{"compound": "Br4 In2 K1 Na1", "space_group": "P2/m, monoclinic", "method": "r2SCAN", "hole effective mass mh* harmonically averaged over directions [m_e]": 0.997, "ω_max(Γ) of the simulation cell [cm⁻¹]": 143.3}
{"compound": "Au1 Ba1 Ga2 Zn1", "space_group": "Imm2, orthorhombic", "system": "lattice fixed to that of BaMgAuGa2", "method": "r2SCAN", "e-ph coupling constant": 1.004, "300 K electron mean free path [nm]": 3.696}
{"compound": "Br6 Na2 Pb1 Sr1", "space_group": "R3, rhombohedral", "system": "lattice fixed to that of Na2SrPbCl6", "method": "PBEsol", "calculated electronic band gap [eV]": 3.6}
{"compound": "FeB-type MnB", "system": "(100)-plane biaxial strain: +2%, cell clamped out of plane", "method": "r2SCAN", "DOS near EF (about ±0.2 eV) [states/eV per atom]": 0.230, "near-EF spin polarization [%]": -24.38, "largest local magnetic moment (spin contribution) [μ_B]": 2.278, "strain-induced change in total energy [meV/atom]": 13.64, "mean in-plane stress σ∥ (positive = tensile) [GPa]": 12.46}
{"compound": "Bi1 Cu1 Hf1 S4", "space_group": "Imma, orthorhombic", "method": "PET-OMAD-S (machine-learned potential)", "lowest q = 0 optical phonon frequency ν_opt (minus sign if imaginary) [cm⁻¹]": 39.85, "average κL at 300 K [W/(m K)]": 3.439, "orientation-averaged phonon thermal conductivity at 300 K for isotopically pure material [W/(m K)]": 3.445}
{"compound": "Sc2Ga2AlN5", "space_group": "R3m", "method": "r2SCAN+D3(BJ)", "formation energy [eV per atom]": -1.3}
{"compound": "Mo2 S8 W1 Zr1", "space_group": "P-6m2, hexagonal", "method": "r2SCAN+D3(BJ)", "remark": "without LO-TO splitting", "ω_max(Γ) [cm⁻¹]": 456}
{"compound": "Ga3SbNAs3", "space_group": "Pmm2", "method": "HISS", "DOS near EF (about ±0.2 eV) [states/eV per atom]": 0.270}
{"compound": "In4 S3 Sn1", "space_group": "I4/mmm, tetragonal", "system": "lattice fixed to that of In4GeS3", "method": "PBEsol", "remark": "without LO-TO splitting", "ω_max(Γ) [cm⁻¹]": 224}
{"compound": "inverse Heusler Mn2FeAl", "space_group": "F-43m", "method": "MACE-MPA-0 (machine-learned potential)", "bulk modulus [GPa]": 127}
{"compound": "Ga1 O2 S1 Ti4", "space_group": "P-6m2, hexagonal", "method": "r2SCAN+rVV10", "atomic volume [A^3/atom]": 12}
{"compound": "In2 S1 Se1", "space_group": "P2/m, monoclinic", "method": "HSE06", "lowest q = 0 optical phonon frequency ν_opt (minus sign if imaginary) [cm⁻¹]": 38.59}
{"compound": "Al5 Ir1 Ti1", "space_group": "P4/mmm, tetragonal", "method": "PBEsol", "ρ(300 K) [uOhm cm]": 21}
{"compound": "Al1 As2 Ga2 In1 N2", "space_group": "Cm, monoclinic", "method": "r2SCAN", "remark": "without LO-TO splitting", "ω_max(Γ) [cm⁻¹]": 664}
{"compound": "Cu4 Mo1", "space_group": "R-3m, rhombohedral", "system": "lattice fixed to that of MoPd4", "method": "r2SCAN", "mean nearest-neighbour (NN) spacing [Å]": 2.725, "⟨d⟩ from the Cu site to its 12 NNs [Å]": 2.757}
{"compound": "Br1 Te1 Y1", "space_group": "Pmmn, orthorhombic", "system": "-1% biaxial strain parallel to (001)", "method": "LDA", "remark": "without LO-TO splitting", "ω_max(Γ) [cm⁻¹]": 207}